DFT results

GeSi3 (space group P-4m2), erbium at the silicon position, an ordered alloy, on the 2g site with 2 Si + 2 Ge neighbours at a mean 2.38 Å by HSE06 => d_NN(Er–Ge) at q = +1 2.69 Å, off-center displacement of Er (charge state +1) 0.90 Å, d_NN(Er–Si) at q = 0 2.64 Å, off-center displacement of Er (charge state 0) 1.45 Å, d_NN(Er–Si) at q = -1 2.80 Å, off-center displacement of Er (charge state -1) 0.91 Å
germanium, erbium substitutional by DD-RSH-CAM => d_NN(Er–Ge) at q = -1 2.79 Å, off-center displacement of Er (charge state -1) 1.15 Å